PBE run on B1 ScN, under uniaxial strain of +3% in the [001] direction finished: elastic strain energy = 9.511 meV per atom, uniaxial stress σ (positive in tension) = 8.765 GPa
rigid-ion Morse (force field) run on orthorhombic ordered Sn₀.₂₅Si₀.₇₅O₂ (space group Immm), -3% (001) biaxial strain finished: elastic strain energy = 37.62 meV per atom, average in-plane stress (tensile positive) = -22.93 GPa
SevenNet-0 (machine-learned potential) run on tetragonal KBaTi₂O₆ (space group P4/mmm), +2.4% (001) biaxial strain finished: elastic strain energy = 11.36 meV per atom, average in-plane stress (tensile positive) = 5.870 GPa
PET-OMat-S (machine-learned potential) run on tetragonal MnFe₄Pd₂Ni₃ (space group P4mm), under uniaxial strain of +0.75% in the [100] direction finished: elastic strain energy = 0.481 meV per atom, uniaxial stress σ (positive in tension) = 1.654 GPa
MACE-MPA-0 (machine-learned potential) run on Mg2GaAl3O8 (space group C2/m), -1.6% biaxial strain in the (100) plane finished: elastic strain energy = 5.071 meV per atom, average in-plane stress (tensile positive) = -5.277 GPa
PET-OMat-S (machine-learned potential) run on orthorhombic CaHfO₃ (space group Pnma), +1% (100) biaxial strain finished: elastic strain energy = 2.363 meV per atom, average in-plane stress (tensile positive) = 2.849 GPa
PBE run on PbSiGe2 (space group R3m), -3% biaxial strain in the (11-20) plane finished: elastic strain energy = 15.68 meV per atom, average in-plane stress (tensile positive) = -3.096 GPa
WC run on NaCl-type LaN, +3% shear deformation between [110] and [001] finished: elastic strain energy = 3.599 meV per atom, shearing stress = 2.109 GPa
SevenNet-0 (machine-learned potential) run on monoclinic Pt₃PdGe₂Si₂ (space group Pm), +3% (001) biaxial strain finished: elastic strain energy = 7.597 meV per atom, average in-plane stress (tensile positive) = 2.323 GPa
PET-MAD-S 1.6 (machine-learned potential) run on hexagonal CaAgAs (space group P6̄2m), +1.6% biaxial strain in (0001), no Poisson relaxation finished: elastic strain energy = 4.761 meV per atom, average in-plane stress (tensile positive) = 2.136 GPa
r²SCAN run on chalcopyrite AgInSe₂, +2% (001) biaxial strain finished: elastic strain energy = 2.556 meV per atom, average in-plane stress (tensile positive) = 0.719 GPa
PBE run on Sn₂NBr, 2D form, uniaxial strain ε_yy = +1.6%, y in-plane and ⊥ shortest lattice vector finished: elastic strain energy = 0.462 meV per atom, σ_2D (uniaxial, tensile positive) = 0.545 N/m